First-principles data

CdHfN2 (R-3m), biaxially strained by -0.8% in the (0001) plane
functional: r²SCAN+SOC
cell volume per atom: 13 Å3/atom